[r2SCAN+rVV10] pyridine adsorbed on GaN(10-10), with one NH2 on each top Ga and one H on each top N, adsorbed as the whole molecule, 1.01 per square nanometre: deformation energy of the surface = 0.03 eV, deformation energy of the adsorbate = 0.00 eV, interaction energy of the deformed adsorbate and surface = -0.53 eV, nonlocal dispersion term of the adsorption energy = -0.27 eV
[r2SCAN+rVV10] OH adsorption on the pristine WC(0001) slab with W termination, adsorbed as the whole molecule, 1.14 per square nanometre (remark: at best metastable, as a reacted form is lower in r2SCAN+rVV10): deformation energy of the surface = 0.08 eV, deformation energy of the adsorbate = 0.01 eV, interaction energy of the deformed adsorbate and surface = -4.96 eV, nonlocal dispersion term of the adsorption energy = -0.16 eV, zero-point energy change on adsorption = 0.15 eV, highest harmonic wavenumber of the adsorbate = 3795 cm-1
[r2SCAN+rVV10] Si2H6 adsorbed on amorphous HfO2 with 6.7 F per nm², coverage 0.84 per nm², intact (remark: one small patch, and a learned potential made the glass; the surface is metastable, as it has a lower form): deformation energy of the surface = 0.09 eV, deformation energy of the adsorbate = 0.04 eV, interaction energy of the deformed adsorbate and surface = -0.81 eV, nonlocal dispersion term of the adsorption energy = -0.32 eV
[r2SCAN+rVV10] W(CO)6 adsorbate on the unpassivated Ta-terminated θ-TaN(0001) surface, adsorbed as the whole molecule, 1.12 per square nanometre (remark: the surface is metastable, as it has a lower form): deformation energy of the surface = 0.47 eV, deformation energy of the adsorbate = 13.67 eV, interaction energy of the deformed adsorbate and surface = -22.71 eV, nonlocal dispersion term of the adsorption energy = -1.22 eV
[r2SCAN+rVV10] SiHMe3 adsorbed on hydroxylated wurtzite ZnO(10-10), with 3.0 terminal OH, 3.0 bridging OH and 3.0 H2O per nm², coverage 0.75 per nm², intact: deformation energy of the surface = 0.01 eV, deformation energy of the adsorbate = 0.02 eV, interaction energy of the deformed adsorbate and surface = -0.55 eV, nonlocal dispersion term of the adsorption energy = -0.31 eV
[r2SCAN+rVV10] freestanding MoSe2 monolayer with adsorbed NH2, adsorbed as the whole molecule, 0.66 per square nanometre: deformation energy of the surface = 0.00 eV, deformation energy of the adsorbate = 0.00 eV, interaction energy of the deformed adsorbate and surface = -0.21 eV, nonlocal dispersion term of the adsorption energy = -0.10 eV, zero-point energy change on adsorption = 0.07 eV, highest harmonic wavenumber of the adsorbate = 3448 cm-1
[r2SCAN+rVV10] adsorbed pyridine on a clean ZrN(100) surface, adsorbed as the whole molecule, 0.73 per square nanometre: deformation energy of the surface = 0.91 eV, deformation energy of the adsorbate = 1.71 eV, interaction energy of the deformed adsorbate and surface = -4.94 eV, nonlocal dispersion term of the adsorption energy = -0.49 eV
[r2SCAN+rVV10] PH3 on GaAs(110) where each outermost Ga holds one OH and each outermost As holds one H, adsorbed as the whole molecule, 0.74 per square nanometre (remark: the surface is metastable, as it has a lower form): deformation energy of the surface = 0.02 eV, deformation energy of the adsorbate = 0.01 eV, interaction energy of the deformed adsorbate and surface = -0.34 eV, nonlocal dispersion term of the adsorption energy = -0.11 eV, zero-point energy change on adsorption = 0.05 eV, highest harmonic wavenumber of the adsorbate = 2444 cm-1
[r2SCAN+rVV10] ZrCl4 adsorbed on amorphous Si3N4 with 4.3 F and 4.3 NH per nm², coverage 0.86 per nm², intact (remark: one small patch, and a learned potential made the glass; the surface is metastable, as it has a lower form): deformation energy of the surface = 0.31 eV, deformation energy of the adsorbate = 0.33 eV, interaction energy of the deformed adsorbate and surface = -1.61 eV, nonlocal dispersion term of the adsorption energy = -0.40 eV, zero-point energy change on adsorption = 0.02 eV, highest harmonic wavenumber of the adsorbate = 396 cm-1
[r2SCAN+rVV10] CH4 adsorbed on bare Cu(110), coverage 0.93 per nm², intact: deformation energy of the surface = 0.01 eV, deformation energy of the adsorbate = 0.01 eV, interaction energy of the deformed adsorbate and surface = -0.21 eV, nonlocal dispersion term of the adsorption energy = -0.12 eV, zero-point energy change on adsorption = 0.00 eV, highest harmonic wavenumber of the adsorbate = 3146 cm-1
[r2SCAN+rVV10] N2H4 on an initially clean (110) surface of In0.5Ga0.5As, adsorbed as the whole molecule, 0.69 per square nanometre (remark: the alloy is an ordered stand-in): deformation energy of the surface = 0.17 eV, deformation energy of the adsorbate = 0.13 eV, interaction energy of the deformed adsorbate and surface = -1.72 eV, nonlocal dispersion term of the adsorption energy = -0.19 eV, zero-point energy change on adsorption = 0.08 eV, highest harmonic wavenumber of the adsorbate = 3457 cm-1